First-principles data

Within r²SCAN+rVV10, the etch step *AlF2 + *O + HF(g) + H2O(g) → *AlF2-F + *O-H + H2O(g), where F is shared with Al (HF splitting its H-F bond over AlF2 and O, with H2O as the proton's relay) on amorphous Al2O3 with 7.2 F per nm² (at a site with one Al that starts bonded to F at 1.65, F at 1.72, O at 1.79 and O at 1.82 Å, 1.11 nm² cell) (remark: one patch of a glass that a learned potential made; one site of one small amorphous model; the surface is metastable, as it has a lower form) is found to have a calculated initial thin-slab band gap including surface states of 4.48 eV.
Within DD-r²SCAN, interstitial F in α-quartz SiO2 (P3221) (net spin 0 μB at charge +1 and 1 μB at charge 0, in a metastable form at charge +1) (remark: the same atoms are lower as another defect; from an extrapolated curve; such values missed their lab check) is found to have an E$_{rel}$ (q = +1, from the q = 0 geometry) of 4.43 eV.
The Ta-H pair (Ta$_\text{Hf}$–H$_\text{i}$) in ordered Hf$_{0.5}$Zr$_{0.5}$O$_2$ (Pc) (net spin 1 μB at charge +1 and 0 μB at charge 0, in a metastable form at charge +1) was studied in DD-r²SCAN (remark: one charge is never the lowest (negative U); a lower electronic state was found; one vibration describes it poorly; such values missed their lab check), where its S$_{HR}$ in charge state +1, from the geometry of charge state 0 equals 31, its effective phonon energy ħΩ in charge state +1, along the +1/0 configuration coordinate equals 80 meV, its S$_{HR}$ in charge state 0, from the geometry of charge state +1 equals 48 and its effective phonon energy ħΩ in charge state 0, along the +1/0 configuration coordinate equals 64 meV.
Within r²SCAN+rVV10, the reaction Sn* + 4 F* + 4 SiI4(g) → Sn vacancy + SnI4(g) + 4 SiFI3(g) at a top Sn atom (originally bonded to 5 O and 1 F) on fluorinated (110) surface of rutile SnO$_2$ bearing 9.3 F atoms per nm² (1.29 nm² cell) (remark: this method missed its lab check on which materials etch; sensitive to the slab's thickness) is found to have an overall reaction energy, normalised to the number of atoms removed of 1.14 eV.
C_Ti in the outermost atomic layer of Ti(0001) (C relaxes off the site) was studied in r²SCAN+rVV10 on rescaled rev-vdW-DF2 geometries (remark: the same calculation in rev-vdW-DF2 missed its lab check on pure metals; magnetic, but relaxed without spin; reference state: metastable, as a structure with a displaced host atom lies over 1 eV lower), where its impurity segregation energy, E(this site) − E(same site type 4.5 Å deep) equals -1.76 eV.
Mg on Si's site next to Ti on Si's site in 4H-SiC (P63mc) (on the hexagonal site of Si and the quasi-cubic site of Si, net spin 3 μB at charge +1 and 2 μB at charge 0) was studied in DD-r²SCAN (remark: the spin is unsure; the pair isn't bound at some charges), where its donor level (1+/0) above E$_v$ equals 0.32 eV and its donor level (1+/0) below E$_c$ equals 3.19 eV.
SiHCl$_3$ adsorption on fluorinated rutile-phase TiO$_2$(110) (5.2 F_t and 5.2 F_br per nm²) (coverage 0.87 per nm², reacted: split into SiCl3 (on O) and H (on O), 1 Si-H bond opened) was studied in rev-vdW-DF2//r²SCAN+rVV10 (remark: not checked against measurements; electrons probably enter the slab's conduction band, so it's sensitive to the cell and method; depends on the slab's thickness; the surface is metastable, as it has a lower form; other products may be lower), where its reactive chemisorption energy, gas-phase reference (negative = exothermic) equals -1.69 eV.
An O atom (neighbours Ga at 1.82 Å (which has 4 O), Zn at 1.94 Å (4 O), Zn at 1.96 Å (4 O)) in low-density amorphous structure of InGaZnO$_4$ at 5.24 grams per cubic centimetre (defect-free, quenched sample 7, 1 eV broadening, energy scale calibrated to ZnO's measured peak) was studied in LAK with a full core hole on r²SCAN geometries (remark: not checked against measurements; a learned potential made the glass), where its oxygen K-edge photoabsorption cross section at peak 1 of 3 equals 0.89 Mb, its O K-edge XAS intensity at the top of peak 2 of 3 (as a cross section) equals 0.92 Mb and its peak absorption cross section σ$_{peak}$ at the oxygen K edge (3rd peak out of 3) equals 0.37 Mb.
sulfur diffusion along the (10$\bar{1}$1)[1$\bar{2}$10] symmetric tilt grain boundary in hexagonal close-packed ruthenium was studied in r2SCAN meta-GGA (remark: this method missed its lab check), where its Q along [1$\bar{2}$10] (formation + migration) equals 2.19 eV, its Q along [10$\bar{1}$$\bar{2}$] (formation + migration) equals 3.77 eV, its activation energy in the easiest direction minus the bulk value equals -0.80 eV and its effective boundary activation energy with segregation, Q$_{gb}$ + E$_{seg}$, minus the bulk activation energy (lowest-Q direction) equals -1.86 eV.
the reaction RhCl(PF3)2* → RhCl(PF3)* + PF3* on Rh(211) precovered with 7.9 CH3 per nm² (1.78 nm² cell) was studied in harmonic transition-state theory on rev-vdW-DF2 (remark: this method missed its lab check on clean surfaces' barriers; the layer rearranges into a higher form than its reference, and a lower one may exist; the search may have missed a lower arrangement of the layer; only an estimate, as no saddle converged; may be too fast, as any rise to the separated fragments isn't counted), where its log10 of the probability of reaction per impinging gas molecule at 300 °C, provided the layer does not block it equals -0.3.
The band of the bend of OH bonded to Hf and In (the higher in wavenumber of 2 such; one mode per cell) at the reacting site after the step O-H* + InMe3 → O-InMe2* + CH4 on hydroxylated ($\bar{1}$11) surface of monoclinic HfO$_2$ with 2.3 terminal OH/nm² and 2.3 bridging OH/nm² (1.3 nm² cell) was studied in rev-vdW-DF2 (remark: such values missed their lab check in r2SCAN+rVV10; the product may have lower forms), where its vibrational frequency in the harmonic approximation equals 921 cm^-1.
Within DD-PBE0 on HSE06 geometries, the P-vacancy pair (P$_\text{Si}$–Va$_\text{O}$) in tetragonal hafnium(IV) silicate (I4$_1$/amd) (charge 0, spin 1/2, about Cs symmetry, nucleus: Si with 4 O at 1.63 Å, 7.21 Å from the atom with the most spin) (remark: this charge is never the stable one; the isotropic part lacks core polarization) is found to have a Fermi-contact hyperfine coupling a for silicon-29 of -10.3 MHz and a ²⁹Si dipolar hyperfine coupling T (A∥ = a$_{iso}$ + 2T) of -0.60 MHz.
Within binary-encounter-Bethe (BEB) theory on G0W0 levels//ωB97X-D3(BJ), gaseous Si(iBu)F3 (name: trifluoro(isobutyl)silane) (remark: not checked against measurements) is found to have an electron impact energy at maximum σ$_{ion}$ of 88 eV.
Within HSE06 on r²SCAN geometries, an In atom (bonded to 6 O; 3.62 Å from the defect) at an O vacancy with one H 2.7 Å away (charge -1; as H on metal; the missing O was bonded to 1 In and 2 Ga; the metals nearest to the vacant site are Ga at 0.8 Å, In at 2.3 Å, Ga at 2.8 Å, Ga at 3.2 Å and Ga at 3.5 Å) in amorphous ternary oxide containing indium and gallium in a mole ratio of 1 to 2 (remark: such values missed their lab check, which had only other elements; a learned potential made the glass; metals trap two of the electrons, and in HSE06 such forms are almost never as stable as charge +1) is found to have a ¹¹⁵In quadrupole coupling C_Q (eQV_zz/h) of 150 MHz.
Within HSE06 hybrid DFT, Fe on Ga's site next to interstitial F in wurtzite GaN (P63mc) (charge -1, spin 5/2, about Cs symmetry, nucleus: Ga with 4 N at 1.91 to 1.95 Å, 3.2 Å from the atom with the most spin, mean of 2 alike) is found to have a ⁶⁹Ga nuclear quadrupole coupling eQV_zz/h of -7.82 MHz, a η of 0.22, a ∫(ρ↑ − ρ↓) dV over the atom's Voronoi cell of 0.007 electrons, a s-orbital spin population in the atom's PAW sphere of 0.001 electrons, a p-projected spin magnetization within the atom's PAW sphere of 0.003 electrons and a d-projected spin magnetization within the atom's PAW sphere of 0.003 electrons.
the water-solvated [Ta(C$_6$H$_5$O$_3$)(OH)$_4$] complex (octahedral, singlet, ligand bound by 1 carbonyl O and 1 phenolic O; ligand, in any protonation state: maltolate) was studied in ωB97M-V/SMD//B3LYP-D4 with 12 explicit outer waters, where its total IAO charge on the outer water molecules equals -0.07 e.
Ge–O bond cleavage in Ge(SiH$_3$)$_3$-OH (a cluster model of SiGe) by HF$_2$⁻ in aqueous solution (3 further explicit waters, etchant at 1 mol/L, associative path) was studied in PBE0-D3(BJ)/SMD//B3LYP-D4 (remark: this method missed its lab check), where its Gibbs free energy barrier at 25 °C (largest rise from the reactants or any preceding minimum) equals 52.2 kJ mol⁻¹ and its log10 of the reaction rate per bond in 1/s from the Eyring equation at 25 °C with 1 M etchant equals 3.7.
Within r²SCAN+rVV10, the reaction Si-O + H2 → Si-H + H-O of one molecule with one Si-O bond in amorphous-phase ZrSiO$_4$ (at one 1.67 Å bond picked as typical, with the attacked Si bonded to 4 O, and the leaving O to 1 Si and 2 Zr at angles of 126° and 129° to the bond, with the molecule beside it, before it reacts) (remark: a learned potential made the glass) is found to have a Si···O separation of the attacked centre and the leaving atom of 1.66 angstrom, a Si–H distance (attacked atom to the molecule's attacking atom) of 3.27 angstrom, a r(attacking H···transferred H) of 0.75 angstrom and a d(O_leaving–H_transferred) of 4.06 angstrom.
The band of the antisymmetric N-H stretch of weakly hydrogen-bonded NH2 bonded to Hf and Si (one mode per cell) at the reacting site before the step N-Hf(NH2)(NMe2)2* + NH3 → N-Hf(NH2)2(NMe2)* + HNMe2 (earlier: Hf(NMe2)4 binds at N-H and loses NMe2 as HNMe2, then NH3 replaces the grafted group's NMe2 with NH2, releasing HNMe2) on (0001) face of beta-Si$_3$N$_4$ carrying 6.0 NH$_2$ sites and 6.0 NH sites per nm² (1.5 nm² cell) was studied in rev-vdW-DF2 (remark: not checked against measurements), where its infrared band strength per cell for out-of-plane polarisation equals 0.4 km/mol.
Within r²SCAN+rVV10, a rearranged form of bare monoclinic ZrO2(001), after replacing 0.9 O per nm² by S (1.07 nm² cell) is found to have a highest occupied state of the slab's upper half relative to the vacuum level of -7.09 eV and a conduction band minimum of the slab's upper half relative to vacuum of -3.70 eV.
Within r2SCAN meta-GGA, an O atom (bonded to 1 Ga and 2 Zn; 3.07 Å from the defect) at an O vacancy (charge +2; the missing O was bonded to 2 Ga and 1 Zn; nearest metals Zn at 1.6 Å, Ga at 2.2 Å, Ga at 2.6 Å, Zn at 3.2 Å and Ga at 3.3 Å) in amorphous Ga-Zn oxide (Ga:Zn = 1:1) (remark: such values missed their lab check; a learned potential made the glass; includes a lasting rearrangement of the glass; the sign means little, as η is near 1) is found to have a ¹⁷O NMR quadrupolar coupling parameter C_Q of 3.95 MHz and a quadrupole asymmetry parameter η of 1.
The reaction Si-H* + VCl4 → Si-VCl3* + HCl (ligand exchange on a hydrogen-ended surface) on Si(100)-(2×1)-H with singly H-terminated dimer atoms (1.18 nm² cell) was studied in RPBE//r²SCAN+rVV10 (remark: not checked against measurements), where its activation energy with respect to the adsorbed reactant equals 1.59 eV, its E$_{TS}$ − E(separated reactants) equals 1.96 eV, its E$_b$,rev referenced to the adsorbed products equals 0.34 eV and its overall reaction barrier, maximum energy rise from any state to a subsequent state, including product desorption equals 1.96 eV.
Within G0W0@ωB97X-D3(BJ)//ωB97X-D3(BJ), gaseous GeO (name: germanium monoxide) is found to have a binding energy of occupied level 1, counted from the highest, with levels of like energy grouped of 11.1 eV, a binding energy of occupied level 2, counted from the highest, with levels of like energy grouped of 11.3 eV and a binding energy of occupied level 3, counted from the highest, with levels of like energy grouped of 15.6 eV.
Within r²SCAN-D4//ωB97X-D3(BJ), the association complex formed by ScH$_2$Br and BH$_3$ in the gas phase before they exchange ligands to yield ScH$_3$ and BH$_2$Br (singlet) (remark: not checked against measurements) is found to have a ΔH_298 with respect to the isolated reactants of -263.4 kJ mol⁻¹.
Within r2SCAN meta-GGA, Re segregated to the coincidence interface between Mo(110) and Ti(0001) (one solute atom per 1.05 nm², matched at 15:14 surface cells, rotated by 0.4°, Ti strained by 1.4% and -0.6%) (remark: not checked against measurements; an idealized interface, with no sites tried inside the Ti; the partner has distorted; a lower, rearranged form isn't counted; may depend strongly on the coverage) is found to have a lowest segregation energy, referenced to a substitutional site in bulk Mo (negative values favour segregation) of -1.52 eV.
the gas-phase conversion of Mo(CH$_2$CHCH$_2$)$_4$ to Mo(CH$_2$CHCH$_2$)$_3$(HCOO) via protonolysis by HCOOH with release of CH$_3$CHCH$_2$ was studied in ωB97X-D3(BJ), where its entropy of the singlet transition state relative to the separated reactants at 298 K and 1 bar equals -150.5 J/(mol K) and its zero-point energy correction to the activation enthalpy from separated reactants (singlet pathway) equals -12.5 kJ mol⁻¹.
Within PW6B95-D3(BJ)//ωB97X-D3(BJ), the gas-phase protolysis TaH3Cp2 + N2H4 → TaH2(NH2NH)Cp2 + H2 (remark: the same calculation in ωB97M-V missed its lab check on activation energies; part of the path wasn't followed, so the barrier may be higher) is found to have an enthalpy barrier at 298 K with respect to the free reactants on the singlet potential energy surface of 182.1 kJ mol⁻¹.
Within r²SCAN+rVV10//rev-vdW-DF2, bond scission in SiH$_3$N(CH$_3$)$_2$* to give N(CH$_3$)$_2$* and SiH$_3$* on Si-terminated TaSi$_2$(10$\bar{1}$2) with a pre-existing Ta adlayer of 17.7 atoms per nm² (1.53 nm² cell) (remark: the same calculation in rev-vdW-DF2 missed its lab check on clean surfaces' barriers; an adsorbed state may be short-lived; it may split as it lands; the layer has a lower arrangement that the search missed; further bonds break past the saddle) is found to have a forward activation barrier from the adsorbed reactant of 0.16 eV.
COOH(ads) on C$_6$H$_6$-precovered Mo(321) with a C$_6$H$_6$ areal density of 1.2 × 10^14 cm⁻² (1.67 nm² cell) was studied in rev-vdW-DF2, where its net atoms-in-molecules (AIM) charge of the adsorbate equals -0.92 e, its work function change upon adsorption, ΔΦ equals 0.12 eV and its wavenumber of the stiffest harmonic adsorbate mode equals 3495 cm^-1.
Within r²SCAN with a full core hole, an O atom (neighbours Ga at 1.90 Å (which has 4 O), Zn at 1.99 Å (5 O), Ga at 2.00 Å (3 O); 2.53 Å from the defect) at an O vacancy (charge 0; the missing O was bonded to 3 Ga; nearest metals Ga at 2.2 Å, Ga at 2.3 Å, Ga at 2.3 Å, Zn at 2.8 Å and Ga at 3.1 Å) in amorphous In-Ga-Zn oxide (In:Ga:Zn = 1:4:1) (1 eV broadening, energy scale calibrated to ZnO's measured peak) (remark: not checked against measurements; a learned potential made the glass; includes a lasting rearrangement of the glass) is found to have an oxygen K-edge photoabsorption cross section at peak 1 of 3 of 1.42 Mb, an O K-edge XAS intensity at the top of peak 2 of 3 (as a cross section) of 0.66 Mb and a peak absorption cross section σ$_{peak}$ at the oxygen K edge (3rd peak out of 3) of 0.66 Mb.
Within DD-r²SCAN, substitutional Pt on the Ga site (Pt$_\text{Ga}$) in zinc blende gallium monophosphide (F$\bar{4}$3m) (net spin 1 μB at charge 0 and 0 μB at charge -1) (remark: the spin is unsure; a lower electronic state was found; from an extrapolated curve; such barriers missed their lab check, and real ones can be far lower) is found to have an E$_b$,p (classical, CC diagram, q = -1 before capture) of 0.70 eV.
a shorted FeCAP made of (001)-oriented Pca21 Hf$_{0.5}$Zr$_{0.5}$O$_2$ and Mo(110) electrodes (8 cation planes thick, ordered alloy, bcc Mo strained to fit the film, abrupt single-domain model, polarization counted from cubic fluorite, with W in place of all the outermost cations and 1 O added for each outermost cation at its top interface, polarized toward the top interface) was studied in PBEsol on r²SCAN+rVV10 geometries (remark: not checked against measurements), where its internal electric field along the film normal (positive along the polarization) equals -0.1 MV/cm.